Computed values

Compound  Case  Functional  Remark  Result
V_O–H complex near the a-Al2O3/a-InGaZn4O7 interface  0.7 Å deep in a-Al2O3, measured from interface 1  HISS  one site in one model; one charge is only metastable; the passivant doesn't stay bonded at the defect; includes a wider rearrangement of the stack; its depth differs with its charge; the same calculation in HSE06 missed its lab check  transition level above valence band of amorphous InGaZn4O7 (+3/+2) 5.31 eV; transition level above valence band of amorphous InGaZn4O7 (+3/+1) 3.44 eV
nitrogen on the oxygen site with added hydrogen near the interface of a-HfO2 on a-InGaZn4O7  6.7 Å deep in a-InGaZn4O7, measured from interface 1  HSE06  one site in one model; the passivant doesn't stay bonded at the defect; includes a wider rearrangement of the stack; its depth differs with its charge; this method missed its lab check  transition level above valence band of amorphous InGaZn4O7 (+4/+3) 1.20 eV; transition level above valence band of amorphous InGaZn4O7 (+3/0) 1.46 eV